r2SCAN+U gives NiO6PdPu (No. 163) an electron effective mass in the ab plane of 6.2 m_0 and an electron m* (∥ c) of 50 m_0.
DFT-HSE06 predicts that GaNbS2 (P-6m2) has a calculated E_gap of 0.0 eV.
DFT-r2SCAN predicts that FeGaTa (No. 74) has a nearest-neighbour Fe–Fe distance of 2.44 Å, a nearest-neighbour Fe–Ga distance of 2.47 Å and a nearest-neighbour Ta–Ga distance of 2.87 Å.
DFT-r2SCAN predicts that B4MoSc (No. 191) has a ρλ along the worst axis of 12.5 ×10⁻¹⁶ Ω m².
DFT-HSE06 predicts that Cl2LiNa (No. 123) has a calculated direct gap Eg^dir of 6.95 eV and a calculated band gap with SOC of 6.91 eV.
DFT-r2SCAN predicts that Pd2RuTi3 (No. 123) has a nearest-neighbour Ti–Ru distance of 2.63 Å and a nearest-neighbour Ti–Pd distance of 2.69 Å.
DFT-r2SCAN gives CsNp(PO4)2 (P-3) a spontaneous magnetization of 0.11 T.
DFT-r2SCAN predicts that Mg2SiSr (No. 129) has a N_4d(EF) of Sr in states/(eV·Sr atom) of 0.22 and a N_3p(EF) of Si in states/(eV·Si atom) of 0.040.
r2SCAN+U shifted to the HSE06 gap predicts that trirutile-type lithium hexafluoromolybdate(IV) has a refractive index in the long-wavelength limit of 1.58, an electronic part of the relative permittivity (εel) of 2.51, an optical constant n at 589 nm of 1.61, a birefringence Δn at long wavelengths of 0.032, a birefringence at 589 nm of 0.038 and an energy at which direct absorption first reaches 1 per micrometre of 5.27 eV.
DFT-r2SCAN gives CsLa2LiO4 (No. 63) a Cs 5p electron count per atom (filled states) of 5.9, a DOS-weighted average of E − E_VBM over occupied Cs 5p states of -7.31 eV, a La 5d electron count per atom (filled states) of 1.2, a DOS-weighted average of E − E_VBM over occupied La 5d states of -1.56 eV, a La 4f electron count per atom (filled states) of 0.2 and a DOS-weighted average of E − E_VBM over occupied La 4f states of -0.76 eV.
DFT-r2SCAN gives Co2Sc2Sn (No. 65) a nearest-neighbour Co–Co distance of 2.33 Å, a nearest-neighbour Sc–Co distance of 2.67 Å and a nearest-neighbour Co–Sn distance of 2.72 Å.
r2SCAN+rVV10 gives La2ZrTe5 (Pnma) a size of the Zr NMR quadrupolar coupling CQ of 21.8 MHz and a max. NQR freq. (Zr) of 6.13 MHz.
DFT-r2SCAN gives Ge2NSr2Tc2 (No. 12) a plasma frequency ωp of 2.86 eV, a Fermi-surface rms average of vF of 3.83 ×10⁵ m/s, a ρλ of 24.1 ×10⁻¹⁶ Ω m², a minimum plasma energy ħω_p of 1.85 eV, a maximum Drude plasma frequency of 3.95 eV and an electrical resistivity times electron mean free path (ρ·λ) for transport along the best axis of 13.4 ×10⁻¹⁶ Ω m².
r2SCAN+U gives Ce3Na5O8 (No. 166) a Ce atomic magnetic moment μ(Ce) of 0.33 Bohr magnetons.
r2SCAN+rVV10 shifted to the HSE06 gap gives Rb3S2Te2V (No. 42) a refractive index in the long-wavelength limit of 2.26, an electronic part of the relative permittivity (εel) of 5.13, an optical constant n at 589 nm of 2.76, a birefringence Δn at long wavelengths of 0.190, a birefringence at 589 nm of 0.496 and an energy at which direct absorption first reaches 1 per micrometre of 1.77 eV.
DFT-r2SCAN predicts that B2Eu2O6Zn (No. 12) has a spontaneous magnetization of 1.30 T.